When baddeleyite-type ScOF is calculated with DFT-HSE06, the calculated energy gap is 6.42 eV. We ran VASP (PBEsol) on diamond (C) doped with boron to 10^20.4 cm⁻³ at a growth temperature of 1700 °C (remark: in holes, at the solubility limit) and found that its log10 of the maximum achievable doping in cm⁻³ is 20.32. We ran DFT-r2SCAN on hexagonal ThPt$_{6}$B$_{2}$ (P6/mmm) and found that its crystal density is 15.67 g/cc, its energy above the convex hull of competing phases is -101 meV per atom, its atomisation energy per atom is 6.58 eV per atom and its DOS at E$_{F}$ is 0.21 per eV per atom. We ran DFT-r2SCAN on Cs2Pd3Hg4Bi (R-3m) (no spin) and found that its heat of formation is -0.28 eV per atom. We ran DFT-r2SCAN on trigonal Sr$_{3}$La$_{4}$O$_{9}$ (P-3m1) and found that its heat of formation is -3.40 eV per atom. We ran r2SCAN+rVV10 on the (100) surface of LuRhBi (F-43m) and found that its surface energy γ is 1.35 J/m^2. When KNO2 (P21/c) is calculated with DFT-r2SCAN, the crystal density is 2.01 g/cc, the energy above the convex hull of competing phases is 16 meV per atom and the atomisation energy per atom is 3.81 eV per atom. Experiment gives KNO2 (phase not stated) a density of 1.915 g/cm³ (given as specific gravity). We ran G0W0@r2SCAN on MgSnI4 (C2/m) and found that its calculated QP gap at the G0W0 level is 3.37 eV. We ran DFT-r2SCAN on hexagonal SmRh$_{6}$ZnAs$_{3}$ (P-6m2) and found that its volume per atom is 15.5 A^3/atom. When orthorhombic Ir4ZnB3 (#47) is calculated with DFT-r2SCAN, the net magnetic moment μ is 0.00 μ_B/atom. We ran DFT-r2SCAN on orthorhombic Pd$_{8}$P (Cmmm) and found that its crystal density is 10.89 g/cc, its energy above the convex hull of competing phases is 15 meV per atom, its atomisation energy per atom is 4.26 eV per atom and its DOS at E$_{F}$ is 0.70 per eV per atom. We ran DFT-r2SCAN on orthorhombic Tl$_{2}$CaO$_{4}$ (Cmcm) and found that its heat of formation is -1.49 eV per atom. When the (110) surface of W5Ge3 (I4/mcm) is calculated with RPBE, the H adsorption energy (RPBE) is -0.51 eV. When Cs2Ru3Rh3As5 (Imm2) is calculated with r2SCAN+rVV10, the net magnetic moment μ is 0.00 μ_B/atom. When Sr2Pt2H (P-6m2) is calculated with DFT-r2SCAN, the net magnetic moment μ is 0.00 μ_B/atom. When rhombohedral BiAlO$_{3}$ (R3c) is calculated with r2SCAN+D4, the crystal density is 8.57 g/cc and the energy above the convex hull of competing phases is 38 meV per atom. As measured, BiAlO3 (R3c) has a density of 8.201 g/cm³ (perovskite, from unit-cell volume). When monoclinic Rb$_{3}$Cu$_{8}$S$_{6}$ (C2/m) is calculated with DFT-PBE, the crystal density is 4.71 g/cc, the energy above the convex hull of competing phases is 53 meV per atom, the atomisation energy per atom is 3.37 eV per atom and the DOS at E$_{F}$ is 0.36 per eV per atom. We ran r2SCAN+rVV10 on orthorhombic LiNiN (Pmma) and found that its volume per atom is 10.6 A^3/atom. We ran rev-vdW-DF2 on ThTe3 (P21/m) and found that its net magnetic moment μ is 0.00 μ_B/atom. We ran r2SCAN+rVV10 on monoclinic HgU$_{2}$O$_{7}$ (C2/m) and found that its heat of formation is -2.67 eV per atom. When BaZnCl4 (Pnna) is calculated with r2SCAN+rVV10, the crystal density is 3.41 g/cc, the energy above the convex hull of competing phases is -4 meV per atom and the atomisation energy per atom is 3.76 eV per atom. When Li2Nb8Rh7Pt2 (I4/mmm) is calculated with r2SCAN+rVV10, the calculated energy gap is 0.00 eV. We ran DFT-r2SCAN on a (0001)-oriented rhombohedral Ba$_{2}$Pd$_{6}$Cd surface (R-3m) (alternative termination) and found that its surface energy γ is 0.88 J/m^2. When orthorhombic CeTh$_{2}$O$_{6}$ (Immm) is calculated with r2SCAN+rVV10, the volume per atom is 14.1 A^3/atom.